Formula & Symmetry & Case & Functional & Remark & Result \\
\hline
cubic boron nitride & F-43m & interstitial H next to a B vacancy, charge 0, spin 1, about C3v symmetry, nucleus: B with 4 N at 1.56 Å, 2.89 Å from the atom with the most spin, mean of 3 alike & PBEsol on HSE06 geometries & - & isotropic component of the boron-11 hyperfine interaction -1.08 MHz; dipolar hyperfine coupling T of ¹¹B (A∥ = a_iso + 2T) 0.33 MHz; ¹¹B quadrupolar coupling constant C_Q -0.02 MHz; Voronoi spin population of the atom -0.001 electrons \\
wurtzite GaN & P63mc & Mn on Ga's site next to Sc on Ga's site, charge +2, spin 1, about Cs symmetry, nucleus: Mn with 4 N at 1.78 to 1.81 Å, part of the defect and with the most spin & DD-PBE0 on HSE06 geometries & - & Voronoi spin population of the atom 2.050 electrons \\
β-phase Si3N4 (0001) surface functionalized with NH2 at 6.0 groups/nm² and NH at 6.0 groups/nm² & - & etch step (*N)SiF3 + CHF3(g) → *N(CHF2) + SiF4(g) (CHF3 breaking the last Si-N back bond; once the site has reacted with 2 HF), computational cell spanning 1.50 nm² in the surface plane & transition-state theory on HSE06-D3(BJ)//r2SCAN+rVV10 & r2SCAN+rVV10 missed its lab check on barriers & base-10 logarithm of the reaction rate in s⁻¹ per unoccupied site, starting from the gaseous reactant at 1 Torr and 25 °C -55.9; base-10 logarithm of the reaction rate in s⁻¹ per unoccupied site, starting from the gaseous reactant at 1 Torr and 250 °C -31.6; base-10 logarithm of the reaction rate in s⁻¹ per unoccupied site, starting from the gaseous reactant at 1 Torr and 600 °C -18.5; log₁₀[k(25 °C)/s⁻¹] for reaction from the adsorbed complex -50.2; log₁₀[k(250 °C)/s⁻¹] for reaction from the adsorbed complex -24.0; log₁₀[k(600 °C)/s⁻¹] for reaction from the adsorbed complex -10.0 \\
homogeneous gas reaction in which MoH(O)2Cl and AlH3 swap ligands to yield MoH2(O)2 and AlH2Cl & - & - & ωB97X-D3(BJ) & - & Mo-H bond length in the first product (bond formed by the reaction) 1.72 Å; Mayer bond index for the Mo-H bond formed in the first product 0.94; q_Hirshfeld(Mo) in product 1 0.86 e; length of the new aluminum–chlorine bond in the second reaction product 2.10 Å; Mayer bond order of the new Al-Cl bond in the second product 1.18; Hirshfeld charge at the Al center of the second product 0.52 e \\
VN & P-6m2 & Ni on N's site & DFT (r2SCAN) & - & QTAIM atomic charge q(Ni) -0.54 e; local magnetic moment on Ni 0 Bohr magnetons; Ω_rel 9.2 Å3; minimum Ni-V distance 2.19 Å; minimum Ni-N distance 2.63 Å \\
ring opening of adsorbed cyclo[C(CH3)(NCH3)N(CH3)Si] to SiC(CH3)(NCH3)2* on Co(0001) & - & - & r2SCAN+rVV10//rev-vdW-DF2 & not checked against measurements & reaction energy for separately adsorbed reactants and products 0.28 eV \\
a single Co adatom on Mo(110) with Mn in a quarter of its top layer & - & - & r2SCAN+rVV10 & this method missed its lab check on metal adatoms; the added element's arrangement is assumed & adatom binding energy relative to the free atom (negative = bound) -4.141 eV \\
amorphous SiBCN network in which 8% of the atoms are hydrogen (simulation cell Si28B24N54C8H10) & - & reaction Si-N + CH3OH → Si-OCH3 + H-N of one molecule with one Si-N bond, at one 1.84 Å bond picked for a low transition state and for a low product, with the attacked Si bonded to 4 N, and the leaving N to 3 Si at angles of 108° and 129° to the bond, in the product & r2SCAN+rVV10 & the glass is a bond-switching model & interatomic distance from the attacked Si center to the leaving-group N 3.25 Å; r(Si_attacked–O_molecule) 1.65 Å; interatomic distance between the reacting molecule's O and the migrating H 1.80 Å; N(leaving)–H(transferred) distance 1.02 Å \\
gas-phase dissociative electron attachment e⁻ + SnCl3(OMe) → SnCl3⁻ + OCH3 & - & - & CCSD(T)//ωB97X-D3(BJ) & not checked against measurements & thermochemical onset at 0 K -0.91 eV \\
monolayer boron phosphide on a polar monolayer of CuInP2Se6 & - & 2×2 on 1×1 cells, the polar layer strained to fit, the polar layer's dipole away from boron phosphide, which lies on its side without the Cu & HSE06 on r2SCAN+rVV10 geometries & not checked against measurements & valence band offset (boron phosphide's edge minus the polar layer's) 0.802 eV; valence band edge of boron phosphide relative to the vacuum below the polar layer -5.188 eV; conduction band offset (boron phosphide's edge minus the polar layer's) 0.167 eV; conduction band edge of boron phosphide relative to the vacuum below the polar layer -3.835 eV \\
α-aluminum oxide & - & Pt-on-Al substitution, total magnetic moment 1 μB for q = -4 and 0 μB for q = -5 & HISS & it has rearranged away from the named sites; one charge is never the lowest (negative U); the same atoms are lower as another defect; an unsure charge correction; this method missed its lab check & transition level (5-/4-) above E_v 7.39 eV; transition level (5-/4-) below E_c 2.05 eV \\
adlayer of EtCp on Al/Ru-terminated RuAl(110) & - & 1.01 nm² of surface per periodic cell & r2SCAN+rVV10//rev-vdW-DF2 & not checked against measurements; the slab's lower magnetic state isn't used & E_f per adsorbate at 1.0 nm⁻² (average, referenced to CH4(g) and H2(g)) 5.86 eV; E_f per adsorbate at 2.0 nm⁻² (average, referenced to CH4(g) and H2(g)) 6.05 eV; E_f per adsorbate at 3.0 nm⁻² (average, referenced to CH4(g) and H2(g)) 6.30 eV; E_f per adsorbate at 3.9 nm⁻² (average, referenced to CH4(g) and H2(g)) 6.46 eV \\
ScAl & Pm-3m & Os migration by the vacancy mechanism, on Al's site, paired with a vacancy of Al, rich limits set by the pure elements or spontaneous vacancies, ignoring other compounds & PBEsol on r2SCAN geometries & the same calculation in r2SCAN missed its lab check; diffusion in real samples may be far faster & activation energy of diffusion with equilibrium vacancies, Sc-rich 3.29 eV; activation energy of diffusion with equilibrium vacancies, Al-rich 4.23 eV \\
beta-gallium(III) oxide & C2/m & O vacancy next to an Al-on-Ga substitution, mean bond lengths 1.91 Å to the 3 Ga neighbours of the O site and 2.00 Å to the 6 O neighbours of the Ga site, net magnetization 1 μB at charge +1 and 0 μB at charge 0, metastable configuration of charge 0 & DD-r2SCAN & one charge is never the lowest (negative U); the pair isn't bound at some charges; the host also self-traps holes; such values missed their lab check & vertical emission energy for radiative hole capture at charge state 0 1.60 eV; vertical photoionisation energy for hole release from charge state +1 5.02 eV \\
reactant complex of the gas-phase protolysis Ir(acac)(CO)2 + CH3CH(CH3)OH → Ir(CH3CH(CH3)O)(CO)2 + Hacac & - & singlet; Hacac: acetylacetone (enol), acac: acetylacetonate & ωB97X-D3(BJ) & - & entropy change from the isolated reactants at 298 K and 1 bar -162.7 J/(mol K); net charge of the first reactant fragment from Hirshfeld population analysis 0.06 e \\
single zinc adatom at a close-packed step of Cu(100) & - & - & r2SCAN+rVV10 & this method missed its lab check on barriers & hopping activation energy on the upper side of the step, on the terrace 0.414 eV; activation energy for adatom hopping along the foot of the step 0.309 eV; barrier for adatom descent by rolling over the step edge, from the upper-edge site 0.499 eV; ΔE_ES for the hopping mechanism, E_TS(descent) − E_TS(terrace) 0.184 eV; E_a for step descent by exchange (initial state at the upper step edge) 0.591 eV; Ehrlich–Schwoebel barrier for exchange (step-descent saddle energy minus terrace saddle energy) 0.276 eV \\
a free-standing (101) film of 6 cation layers cut from anatase (I41/amd) TiO2 & - & 2×1 cell, bare, doped with 1 Ce for Ti per 39 Å² cell, dopants in the outermost cation layer & LDA on r2SCAN+rVV10 geometries & the same calculation in r2SCAN+rVV10 missed its lab check & ΔE_seg(Ce) relative to the middle of the film, < 0 if favorable -0.921 eV per Ce \\
Al on Ga's site with added F near the interface of amorphous HfO2 on amorphous InGaZnO4 & - & 1.0 Å into the amorphous InGaZnO4 from interface 1 & hybrid DFT (HSE06) & one site in one model & total spin magnetic moment (q = -1) 0.00 Bohr magnetons \\
bare Ru(0001) & - & band of the antisymmetric deformation of CH3 bonded to Al and Ru (2 modes per cell) at the reacting site after the step AlMe3 → AlMe2* + Me*, 1.0 nm² cell & rev-vdW-DF2 & not checked against measurements; the product may have lower forms & IR band intensity per simulation cell (electric field along the surface normal) 0.1 km/mol \\
the fourth intermediate in the aqueous cleavage of the Si-Ge bond of SiF3-Ge(GeH3)3 (a cluster model of SiGe) by OH⁻ & - & 3 further explicit waters, etchant at 1 mol/L, associative path; at this point: with the bond broken and a new group on the center & B3LYP-D4/C-PCM & - & distance between the central Si and the leaving Ge 5.144 Å \\
monolayer-H-terminated diamond(111) (one H per top C) & - & O atom (in ClMoO2; bonded to Mo; one of 2 alike) of the adsorbed product of the step C-H* + MoO2Cl2 → C-MoO2Cl* + HCl, adsorbed at an areal density of 1.14/nm² & PBEsol ΔSCF on r2SCAN+rVV10 geometries & its lab check passed, but had no case like this; the product may have lower forms; less sure, as electrons probably drifted into a level that the hole pulls down & O 1s binding energy (referenced to the vacuum level of the adsorbate-free surface, calibrated to one measured line) 535.19 eV \\
Ti on the Sc site at the coincidence interface between Al3Sc(111) and O-terminated α-quartz SiO2(0001) & - & Sc replaced by a solute atom 0.6 Å from the interface, coverage one solute per 0.87 nm², 3 and 4 surface cells matched, relative rotation 30°, SiO2 strained 1.7% and 1.7% & DFT (r2SCAN) & not checked against measurements; an idealized interface, with no sites tried inside the SiO2; the partner has distorted; a lower structure may exist & E_seg vs. substitutional solute in bulk Al3Sc (E_seg < 0: segregation favored) 0.99 eV \\
dissociation of [Ta(C2H3O2)(OH)5]⁻ into [TaO(C2H3O2)(OH)4]²⁻ and H⁺ in water & - & ligand, in any protonation state: acetate & ωB97M-V/SMD//B3LYP-D4 with 12 explicit outer waters plus a DLPNO-CCSD(T) correction found without them & the same calculation in ωB97M-V/SMD missed its lab check; the method's mean absolute error on like measurements is 1.9 log units & pK_a at 25 °C 6.0 \\
amorphous In-Ga-O with In:Ga = 1:2 & - & O atom (bonded to 3 Ga; 2.96 Å from the defect) at an O vacancy (charge 0; the missing O was bonded to 1 In and 2 Ga; nearest metals Ga at 1.5 Å, In at 1.9 Å, Ga at 2.4 Å, In at 3.2 Å and Ga at 3.6 Å) & HSE06 on r2SCAN geometries & such values missed their lab check; a learned potential made the glass & NQCC C_Q for ¹⁷O 4.58 MHz \\